{"compound": "gaseous GaF3(NCMe)", "system": "name: (acetonitrile)trifluorogallium", "method": "G0W0@ωB97X-D3(BJ)//ωB97X-D3(BJ)", "remark": "not checked against measurements", "binding energy of occupied level 2, counted from the highest, with levels of like energy grouped [eV]": 13.8, "binding energy of occupied level 3, counted from the highest, with levels of like energy grouped [eV]": 14.6, "binding energy of occupied level 4, counted from the highest, with levels of like energy grouped [eV]": 15.1, "binding energy of occupied level 5, counted from the highest, with levels of like energy grouped [eV]": 15.8, "binding energy of occupied level 6, counted from the highest, with levels of like energy grouped [eV]": 17.9, "binding energy of occupied level 7, counted from the highest, with levels of like energy grouped [eV]": 18.1}